First-principles data

With r2SCAN meta-GGA, we obtain for intermetallic V4Rh in I4/m, No. 87 (remark: without LO-TO splitting) a highest zone-center phonon frequency of 314 cm-1. Calculations on intermetallic Hf2TaRu in P4/mmm, No. 123 with DFT (PBEsol) (remark: without LO-TO splitting) yield a highest zone-center phonon frequency of 180 cm-1. With r2SCAN meta-GGA, we obtain for hafnium zirconate in I-4m2, No. 119 ((001) biaxial strain, ε = -1.5%) (remark: without LO-TO splitting) a highest zone-center phonon frequency of 681 cm-1. Calculations on magnesium scandium tin nitride (MgSc2SnN4) in I-42m, No. 121 with r2SCAN meta-GGA (remark: without LO-TO splitting) yield a highest zone-center phonon frequency of 641 cm-1.